- ScZn2 (Cmmm, #65): RPA@r2SCAN energy difference ΔE with respect to the P6/mmm phase 1.51 meV per atom
- VSn (R-3m, #166): PET-OMAD-S (machine-learned potential) energy difference ΔE with respect to the P6/mmm phase 319.1 meV per atom